Computed values

monoclinic Au1 Bi3 In2 (No. 8)
functional: MS1
average volume per atom: 28 Å3/atom